Calculated properties

DFT (PBE) gives AlB2-type TiB2 (P6/mmm) a density of 4.492 g/cm³, a nearest-neighbor distance averaged over all atoms of 1.961 Å, a cell parameter a of 3.033 Å, a c lattice constant of 3.224 Å and an average Ti-site bond length (12 nearest neighbors) of 2.380 Å. Experiment gives it a density of 4.5 g/cm³ (whisker) and a = 3.03 Å. DFT (PBEsol) predicts that Ba$_{2}$SbNbO$_{6}$ (P4/mmm) has a density of 6.589 g/cm³, a nearest-neighbor distance averaged over all atoms of 2.220 Å, a cell parameter a of 4.188 Å, a c lattice constant of 8.409 Å and an average Sb-site bond length (6 nearest neighbors) of 2.151 Å.